First-principles data

According to LDA, an I atom occupying a S lattice site in tetragonal Hg5S2Te3 [I-4m2] (on 1 of 10 sublattice sites) (remark: doubtful: it includes the strain energy of another functional's geometry) has a substitution energy of 0.03 eV.
According to PBEsol, the tetragonal LaIrSbO (101) surface [P4/nmm] (thickness t = 7.6 Å) has a surface energy of 1.06 J/m².
At the HSE06 level, a neutral O vacancy in Zr3AlO [Cmcm] (30-atom cell, from the pure elements) (remark: doubtful: it includes the strain energy of another functional's geometry) shows a defect formation energy of 5.73 eV.
At the WC level, a Sb atom occupying a Mo lattice site in wolframite-type magnesium molybdate (on 1 of 4 sublattice sites) shows a net spin moment of the cell of 1 μB and a largest spin moment on one atom of 0.218 μB.
At the PBEsol level, a Sr atom occupying a Ba lattice site in hexagonal BaNi3 [P6_3/mmc] (on 1 of 8 sublattice sites) shows a substitution energy of -0.03 eV.
According to DSH, a Zr atom occupying a W lattice site in wolframite-type magnesium tungsten oxide [P2/c] (on 1 of 4 sublattice sites) (remark: doubtful) has a theoretical widest gap near the Fermi level of 3.694 eV. Experimentally, undoped MgWO4 (wolframite, P2/c) has a band gap of 4.06 eV (direct, optical absorption).
At the PBEsol level, a C atom occupying a B lattice site in hexagonal YNi4B [P6/mmm] (with 16.7% carbon) shows a density of states within about 0.4 eV of the Fermi level of 0.576 states/eV per atom.
According to r2SCAN, orthorhombic SrPb3Te4 [Cmmm] has a lattice constant a of 9.320 Å, a lattice constant b of 13.18 Å and a lattice constant c of 4.653 Å.